Q: What does HSE06 give for V_N near the interfaces of Si3N4 on polar-terminated Al0.25Ga0.75N (interface 1: metal-face Al0.25Ga0.75N(0001)/Si3N4, 1.4 Å into Al0.25Ga0.75N) (remark: one site in one model; shallow levels aren't counted)?
A: The stable charge with the Fermi level at the VBM of Al0.25Ga0.75N is 3 e and the stable charge with the Fermi level at the CBM of Al0.25Ga0.75N is -1 e.